Calculated properties

With PBEsol, we obtain for trigonal RbLiSnCl6 (space group P312) (at 2 gigapascals) (remark: without LO-TO splitting) a highest-frequency Γ mode without LO–TO splitting of 338 1/cm.

With r2SCAN, we obtain for orthorhombic Ni2TaAl3 (space group Cmmm) (lattice fixed to that of Ti2TaAl3) a density of electronic states g(E) within roughly 0.2 eV on either side of the Fermi level of 0.593 states/eV per atom.

With PBEsol, we obtain for Rb4ZnAs2 (space group R-3m) (remark: without LO-TO splitting) a highest-frequency Γ mode without LO–TO splitting of 322 1/cm.

Calculations on rhombohedral ordered Cd0.25Zn0.75O (space group R-3m) with HLE16 yield an effective mass of electrons of 0.24 m_0.

Calculations on tetragonal Cs4NaLi3Se4 (space group I-42m) with HSE06 yield a calculated band-gap energy of 3.29 eV.

Calculations on trigonal Mg2Al2S3Te2 (space group P-3m1) with HSE06+D3 yield a calculated band-gap energy of 3.03 eV.

With r2SCAN, we obtain for tetragonal Ti2FeIr2PdAl2 (space group P-4m2) (biaxially strained by -1% in the (001) plane) a net spin moment of 0.10 μB per atom.

With LDA, we obtain for trigonal V2O (space group P-3m1) a density of electronic states g(E) within roughly 0.2 eV on either side of the Fermi level of 0.661 states/eV per atom and a Fermi velocity averaged over the Fermi surface of 2.570 10⁵ m/s.

With HSE06, we obtain for tetragonal Ta2VRh (space group P4/mmm) (remark: without LO-TO splitting) a highest-frequency Γ mode without LO–TO splitting of 299 1/cm.

Calculations on Ru3Pt2Ni (space group P4/mmm) (-0.75% biaxial strain in the (100) plane) with r2SCAN yield a lowest q = 0 optical phonon frequency ν_opt (minus sign if imaginary) of 89.99 1/cm.

Calculations on trigonal SrPtWO6 (space group P312) with r2SCAN yield a calculated band-gap energy of 2.22 eV.

Calculations on trigonal HfNb2Se6 (space group P-31m) with rVV10 yield a cell volume per atom of 23.6 Å^3/atom.